Task: estimate the optB88-vdW//rev-vdW-DF2 result for the reaction Ni(CH2CHCH2)(Cp)* → Ni(cyclo[CCHCHCHCH])(CH2CHCH2)* + H* on Ni/Si-terminated NiSi(111) precovered with 1.9 (Cp) per nm² (surface cell area 1.54 nm²) (remark: the same calculation in rev-vdW-DF2 missed its lab check on clean surfaces' barriers).
Answer: activation energy from the adsorbed reactant 1.34 eV and transition-state energy referenced to the vapour-phase reactant -0.83 eV

Q: What does HSE06 ΔSCF on r²SCAN geometries give for a Ga atom (neighbours O at 1.83, 1.86, 1.86 and 1.89 Å; nearest metal Ga at 3.16 Å; 3.61 Å from the defect) at interstitial H (charge +1; as a hydroxyl; nearest metals Ga at 2.5 Å, In at 2.7 Å, In at 2.7 Å, Ga at 2.8 Å and In at 3.1 Å) in amorphous In-Ga oxide (In:Ga = 1:1) (remark: not checked against measurements; a learned potential made the glass; without the cell's charged background, about 0.2 eV higher per unit of positive charge)?
A: The ΔBE(Ga 2p) relative to the Ga mean in the defect-free film is 0.26 eV.

Q: What does r²SCAN+rVV10 give for Al-doped polar orthorhombic Hf₀.₅Zr₀.₅O₂ (Pca2₁) with Al on 6.25% of cation sites and charge-compensating vacancies on 1.56% of O sites (on a (001) polar-phase template at +1% epitaxial strain, in its own energetically favored orientation, one Hf₁₅Zr₁₅Al₂O₆₃ quasirandom configuration) (remark: not checked against measurements)?
A: The energy above the polar Pca2_1 film is -5.0 meV per formula unit.

Task: estimate the rev-vdW-DF2 result for the reaction Ni(CH3CH(CH2)CH3)Cl* → Ni(CH3C(CH2)CH3)Cl* + H* on Al-terminated Ni2Al3(10-11) (remark: the barrier may be too low, as DFT didn't follow the whole path).
Answer: C-H bond length in the transition state (breaking bond) 1.52 Å, absolute value of the transition-state imaginary frequency, frozen slab 762 cm⁻¹, net charge on the adsorbate at the saddle point (Bader partitioning) -2.52 e and ZPE correction to Ea,fwd -0.08 eV

Q: What does RPBE ΔSCF on r²SCAN+rVV10 geometries give for a C atom (bonded to 3 H and N; one of 6 alike) of intact adsorbed HfCp(NMe2)3 on bare Ru(0001) (coverage 0.99 per nm²) (remark: not checked against measurements)?
A: The ΔBE(C 1s) vs. C bonded to 3 H and N in HfCp(NMe2)3(g) (adsorbate-free surface work function added) is -0.28 eV.

Q: What does DFT-r2SCAN give for a Ga atom (bonded to 4 O at 1.79 to 1.92 Å) in non-crystalline In-Ga oxide of metal composition In:Ga = 2:1 (pristine, quenched model 5) (remark: such values missed their lab check; a learned potential made the glass)?
A: The NQCC C_Q for Ga-71 is -15.1 MHz and the quadrupolar asymmetry is 0.85.

Q: What does r²SCAN ΔSCF give for an In atom (with a share of the trapped electrons; neighbours O at 2.09, 2.13, 2.20 and 2.20 Å; nearest metal In at 2.88 Å; 2.76 Å from the defect) at interstitial H (charge -1; as a hydroxyl; nearest metals In at 2.7 Å, In at 2.8 Å, In at 2.8 Å, In at 3.0 Å and In at 3.0 Å) in amorphous multicomponent oxide with In, Ga and Zn cations in a mole ratio of 10:1:1 (remark: not checked against measurements; a learned potential made the glass; metals trap two of the electrons, and in HSE06 such forms are almost never as stable as charge +1; includes a lasting rearrangement of the glass; without the cell's charged background, about 0.2 eV higher per unit of positive charge)?
A: The ΔBE(In 3d) relative to the In mean in the defect-free film is -0.06 eV.

Task: estimate the r²SCAN+rVV10 result for the reaction PH3(g) + Cl* → PH2* + HCl(g) (exchange with a surface group; the molecule's H atom bonds to the surface group's Cl atom, and the rest of the molecule stays on the surface) at a surface Ga atom on mixed-dimer GaP(001)-(2×4) surface, otherwise clean (H adsorbed on a neighboring P atom, simulation cell of 2.36 nm²) (remark: so low a frequency is only rough).
Answer: lower limit on νi of the TS imaginary mode 50 cm⁻¹